Simulation summary

Compound; Space group; System; Theory; Electron work function [eV]
rhombohedral RhCu5; R32; (10-10) surface plane, t_film = 3.8 Å; HSE06; 4.54
cubic TaNbW2; Fm-3m; (110) surface plane, t_film = 11.3 Å; r²SCAN; 4.76
PdCu4Zn5; -; (110) film, about 8 Å thick, with Al for the outermost Zn; SG4; 4.64
Pb8Te; I4/mmm; (001) surface, 10.0 Å film; GGA-PBEsol; 3.86